DFT results

According to r²SCAN+rVV10, ZnO constrained to the flat-layered hexagonal structure with Mg (50% of total cations) segregated to every second cation layer along [0001] (σ = 0, Zn24Mg24O48 supercell) (remark: not checked against measurements) has a lattice constant a of 3.462 Å and a lattice constant c of 4.263 Å.
According to transition-state theory on r²SCAN+rVV10, the reaction [C4H9S]* + TiCl4 → Cl* + [C4H9S]TiCl3* at a full inhibitor layer of butanethiol (bound by BuSH → C4H9S* + ½ H2; 5.6 per nm²) on TiN(100) (clean surface) (A = 1.78 nm², P = 10 Pa) (remark: not checked against measurements; a higher saddle may lie on the way; from a constrained structure, not a true saddle; the reference layer relaxed to a lower form; the top may be a constrained point on the way into the layer; with estimated vibrations) has a log10 of the prefactor of the reaction from the adsorbed state in s⁻¹ (250 °C) of 12.0 and a log10 of the rate constant of the reaction from the adsorbed state in s⁻¹ (250 °C) of -14.5.
At the r²SCAN ΔSCF level, a complex of Cl at an interstitial site and a substitutional C atom (Cl_i–C_Si) in Si (silicon) (charge -1, atom: Si with 1 C at 1.89 Å and 3 Si at 2.30 to 2.44 Å, 1.9 Å from the defect) (remark: such values missed their lab check; one k-point can split like atoms by about 0.3 eV; the frozen core may make Si's shifts 10 to 20% too large) shows a core-level Si 2p binding-energy shift (relative to the perfect crystal) of -0.11 eV, an initial-state part of the Si 2p shift (relative to the perfect crystal) of -0.10 eV and a final-state (screening) part of the Si 2p shift (relative to the perfect crystal) of -0.01 eV.
At the r²SCAN level, Pd-Al divacancy in PdAl [P213, #198] (remark: not checked against measurements) shows a binding energy (positive if they attract) (Al vacancy and Pd vacancy) of 0.22 eV.
According to r²SCAN with HSE06 band edges, La on Al's site in MgAl2O4 spinel [Fd-3m] (remark: a further charge may be stable) has a highest stable charge of 1 e and a lowest stable charge of 0.00 e.
According to LDA, perovskite CaTiO3 ((110) film clamped to the lattice of SrRuO3, space group Pna21, pseudocubic axes a ≤ b) (remark: not checked against measurements) has a lattice constant a of 3.769 Å, a lattice constant b of 3.769 Å, a lattice constant c of 3.864 Å, a volume per formula unit of 54.83 Å³, a mean bond angle at the anions that join octahedra of 153.0 degrees and a largest deviation of a cell angle from 90° of 2.9 degrees.
At the PBEsol ΔSCF on HSE06 geometries level, the mean line of the regular Si atoms inside the amorphous SiO2 in a stack of nitrided SiO2 on (001) silicon (remark: one small model of the interface; the frozen core made Si's shifts 12% too large in test molecules; includes this model's interface dipole) shows a core-level Si 2p binding-energy shift (relative to the mean line inside the Si) of 3.76 eV.
At the HSE06//r²SCAN+rVV10 level, a-SiO2 with surface OH (rearranged structure) after OH → F exchange at 1.4 sites/nm² (1.45 nm² surface cell) (remark: one patch of a glass that a learned potential made) shows a highest occupied level of the slab's upper half (relative to vacuum) of -9.31 eV and a lowest unoccupied level of the slab's upper half (relative to vacuum) of -1.78 eV.
At the harmonic transition-state theory on RPBE//rev-vdW-DF2 level, the TiSi2(131) surface step SiH2Br2(ad) → SiHBr2(ad) + H(ad) (Strukturbericht C54, Si/Ti-terminated, cell edges a < b < c) (remark: an adsorbate has partly split; the barrier may be too low, as DFT didn't follow the whole path; it probably has a faster way to split) shows a log10 of the forward rate constant in s⁻¹ (200 °C) of 9.8, a log10 of the forward rate constant in s⁻¹ (300 °C) of 10.4 and a log10 of the forward rate constant in s⁻¹ (400 °C) of 10.9.
At the optB88-vdW//r²SCAN+rVV10 level, the reaction Ru(C6H6)(chd) → C12H13Ru* + H* (by C-H scission; Ru(C6H6)(chd) = (benzene)(1,3-cyclohexadiene)ruthenium) at a full inhibitor layer of aniline (bound by aniline → C6H6N* + ½ H2; 1.9 per nm²) on bare ruthenium(0001) (1.57 nm² supercell) (remark: not checked against measurements; a spectator ligand has slipped on or left its metal; an unconfirmed saddle; the top may be a constrained point on the way into the layer) shows a transition-state energy (relative to the separated reactants) of -0.04 eV, an activation barrier (from the adsorbed state) of 1.06 eV and a shift of the transition-state energy by the inhibitor (inhibited less uninhibited surface, each at its best site) of 2.42 eV.
According to r²SCAN-D4//ωB97X-D3(BJ), gaseous Fe(acac)2⁻ (quartet, anion of: bis(acetylacetonato)iron) (remark: the doublet is spin-contaminated, so the true gap may differ much) has an electronic energy of the doublet relative to the quartet of 0.11 eV.
At the ωB97M-V//ωB97X-D3(BJ) level, the ligand-exchange pathway from Al(CH3)2Cl + Zn(C2H5)2 to Al(C2H5)(CH3)Cl + Zn(C2H5)(CH3) in the gas phase (remark: not checked against measurements) shows a reaction enthalpy at 298 K of -4.2 kJ/mol, a Gibbs energy of reaction at 100 °C and 1 bar of -5.2 kJ/mol, a Gibbs energy of reaction at 200 °C and 1 bar of -5.5 kJ/mol, a Gibbs energy of reaction at 300 °C and 1 bar of -5.9 kJ/mol and a Gibbs energy of reaction at 400 °C and 1 bar of -6.2 kJ/mol.
At the PBE0-D3(BJ)//ωB97X-D3(BJ) level, the unimolecular gas-phase decomposition of TaF5(CO) to TaF5 + CO (remark: not checked against measurements) shows a bond dissociation energy at 0 K of 0.39 eV.
According to RPBE at r²SCAN's lattice, a complex of H at an interstitial site and a Zr monovacancy (H_i–V_Zr) in HfZrO4 (HZO) [Pc, #7] (polar orthorhombic phase, Hf and Zr in alternate (001) planes, charge -3, C1 symmetry, local vibrational mode: the 2nd highest of 2, a bend or wag of H across its bond to O) has a harmonic wavenumber of 839 cm-1.
At the HSE06 level, F on Sb's site in zinc-blende GaSb [F-43m] (remark: an unsure finite-size correction; spin-orbit coupling matters here, and is left out) shows a transition level above valence band (0/-2) of 0.45 eV and a transition level below conduction band (0/-2) of 0.43 eV.
According to RPBE//rev-vdW-DF2, direct dissociation of CN* to adsorbed C and adsorbed N over Co(0001) (remark: not checked against measurements) has a reaction energy (each species adsorbed separately) of 0.56 eV.
According to r²SCAN molecular dynamics, one impact of a neutral 14.3 eV Xe atom on bare Pt(111) (incident at 45° from the normal, on a line that passes 1.72 Å from Pt at the top and 1.99 Å from Pt at the top, slab at 0 K, depths below the host's highest atom, negative above it) (remark: one trajectory, not a mean) has a depth of the projectile (at 1.3 fs) of -4.30 Å, a depth of the projectile (at 16.5 fs) of -3.80 Å, a depth of the projectile (at 30.6 fs) of -3.34 Å, a depth of the projectile (at 44.8 fs) of -2.88 Å, a depth of the projectile (at 59 fs) of -2.42 Å and a depth of the projectile (at 73.9 fs) of -2.00 Å.
At the scalar-relativistic MP2 level, a pair of neutral Mg and Se atoms in vacuum (lowest-lying state found, central collision (b = 0), energy in the centre-of-mass frame) (remark: not checked against measurements) shows a distance of closest approach (at 1 eV) of 1.760 Å, a distance of closest approach (at 3 eV) of 1.664 Å, a distance of closest approach (at 10 eV) of 1.468 Å, a distance of closest approach (at 30 eV) of 1.207 Å, a distance of closest approach (at 100 eV) of 0.909 Å and a distance of closest approach (at 300 eV) of 0.689 Å.
At the ωB97M-V//ωB97X-D3(BJ) level, gaseous CuH(hfac)⁺ (rearranged, cation of: (hexafluoroacetylacetonato)hydridocopper) shows a ground-state spin multiplicity of 1.
At the r²SCAN+rVV10 level, one Ti atom on free-standing pristine graphene (at the transition state for passing through) (remark: the spin state depends on the k-mesh) shows a Hirshfeld moment of Ti of 0.29 μB and a net spin moment of 2 μB.
According to r²SCAN, an O atom (bonded to 1 Ga and 2 Zn; to 1 In, 1 Ga and 2 Zn without the defect; 2.75 Å from the defect) at an O vacancy (charge 0; the missing O was bonded to 2 In and 2 Zn; nearest metals In at 1.8 Å, In at 2.2 Å, Zn at 2.4 Å, Zn at 3.0 Å and Zn at 3.4 Å) in In-Ga-Zn oxide (amorphous, 1:1:4 metal atomic ratio) (remark: not checked against measurements; a learned potential made the glass; it may ionize in a larger cell; with the core hole its sign may differ) has an initial-state O 1s binding-energy shift (relative to its element's mean in the defect-free film) of -0.18 eV and an initial-state O 1s binding-energy shift (relative to the same atom without the defect) of -0.11 eV.
According to r²SCAN on r²SCAN+rVV10 geometries, one Xe atom in P-doped amorphous SiO2 (PSG) with eight Si atoms for every P atom (simulation cell Si32P4O74) (at one supercell's bottleneck, with a closest Xe–O contact of 3.06 Å and its centre 2.83 Å from the nearest atom of the empty host) (remark: not checked against measurements; the glass is a bond-switching model; bonds of the glass change; the gas only turns or shifts at the saddle; counted from a lower form of the glass) has a barrier to permeation (highest point of the easiest path through the glass, relative to the free gas) of 2.42 eV and a barrier to diffusion (highest point of the easiest path through the glass, relative to the lowest site) of 2.16 eV.
According to transition-state theory on ωB97M(2)//PBE0-D3(BJ), the gas-phase reaction SeH(NHtBu) → SeH(NH2) + Me2C=CH2 (remark: not checked against measurements) has a log10 of the high-pressure rate constant in s⁻¹ (200 °C) of -17.3, a log10 of the high-pressure rate constant in s⁻¹ (300 °C) of -11.8 and a log10 of the high-pressure rate constant in s⁻¹ (400 °C) of -8.0.
According to r²SCAN ΔSCF on HSE06 geometries, a P atom (bonded to 3 Ga at 2.39 to 2.40 Å and 1 In at 2.53 Å; 0.7 Å into the In0.5Ga0.5P from the interface) in a stack of pseudomorphic In0.5Ga0.5P/GaAs(001) (remark: atoms' shifts narrowly missed their lab check; one small model of the interface; the alloy is an ordered stand-in) has a core-level P 2p binding-energy shift (relative to the mean line inside the In0.5Ga0.5P) of 0.09 eV.
At the r²SCAN+rVV10 level, RuAl (110) surface, bare before adsorption, with 8.0 × 10¹⁴ N atoms/cm² adsorbed (1.00 nm² surface cell) (remark: from a provisional projection; r2SCAN+rVV10's magnetism here may be an artefact; this coverage is unstable against its neighbours, or a lower structure was missed) shows a mean ICOHP of the intact back bonds to Ru before the modification (surface Al bonded to 2 N of the added atoms) of -1.89 eV and a mean ICOHP of the intact back bonds to Ru after the modification (surface Al bonded to 2 N of the added atoms) of -1.35 eV.
At the HSE06 on r²SCAN geometries level, an H atom (neighbours In at 1.87 Å (which has 4 O), In at 2.06 Å (4 O), Zn at 2.21 Å (3 O); nearest O at 2.64 and 2.67 Å) at an O vacancy holding one H (charge +1; as H on metal; the missing O was bonded to 2 In and 1 Zn; nearest metals In at 2.0 Å, Zn at 2.1 Å, In at 2.1 Å, Ga at 3.5 Å and In at 3.5 Å) in In-Ga-Zn oxide (amorphous, 4:2:3 metal atomic ratio) (remark: such values missed their lab check, which had only other elements; a learned potential made the glass) shows a quadrupole coupling C_Q of ²H of 0.037 MHz and a field-gradient asymmetry η of 0.76.
According to RPBE, Sb substituting for Si at the (211) twin boundary in C11b WSi2 (one solute atom per 0.85 nm²) (remark: not checked against measurements) has a Rice-Wang change in the work of separation per solute atom (negative if embrittling) (solute left where the cleavage finds it) of -1.32 eV.
According to PBEsol, Cu on Co's site in B20 CoSi [P213] (remark: not checked against measurements) has a relaxation volume of 2.6 Å³, a slope of the formation energy with tensile biaxial strain in the (001) plane of -47 meV/% and a slope of the formation energy with tensile strain under uniaxial stress along [100] of -17 meV/%.
At the r²SCAN level, MoPt2Si3 [Pmc21, #26] (r²SCAN meta-GGA geometry, axes labelled b, c, a from longest to shortest) shows a product ρλ of resistivity and mean free path (constant mean free path, along a) of 20.6 ×10⁻¹⁶ Ω m², a product ρλ of resistivity and mean free path (constant mean free path, along b) of 52.0 ×10⁻¹⁶ Ω m², a product ρλ of resistivity and mean free path (constant mean free path, along c) of 18.7 ×10⁻¹⁶ Ω m² and a product ρλ of resistivity and mean free path (constant mean free path, from the conductivity's mean over directions) of 24.8 ×10⁻¹⁶ Ω m².
According to r²SCAN, a Zn atom (bonded to 4 O; 3.50 Å from the defect) at interstitial H (charge +1; as a hydroxyl; nearest metals Zn at 2.5 Å, Zn at 2.6 Å, Zn at 2.6 Å, In at 2.7 Å and In at 3.2 Å) in low-density a-InGaZnO4 model with ρ = 5.24 g·cm⁻³ (remark: not checked against measurements; a learned potential made the glass; includes a lasting rearrangement of the glass; without the cell's charged background, about 0.2 eV higher per unit of positive charge; with the core hole its sign may differ) has an initial-state Zn 1s binding-energy shift (relative to its element's mean in the defect-free film) of 0.14 eV and an initial-state Zn 1s binding-energy shift (relative to the same atom without the defect) of 0.07 eV.
According to ωB97X-D3(BJ), gaseous AsI3⁺ (doublet, cation of: arsenic triiodide) has a Hirshfeld charge on the As atom of 0.30 e, a Hirshfeld charge on each I atom of 0.23 e, a Hirshfeld spin population on the As atom of 0.38 and a Hirshfeld spin population on each I atom of 0.20.
According to HSE06 on r²SCAN+rVV10 geometries, polar Pca2₁ Hf0.5Zr0.5O2 with cation-site La and anion-site F fractions of 12.5% and 6.25% respectively (zero stress, single Hf14Zr14La4O60F4 SQS, lowest-energy unconstrained switching path found, 32 f.u. reversed) (remark: not checked against measurements) has a switching barrier of 36.7 meV per formula unit.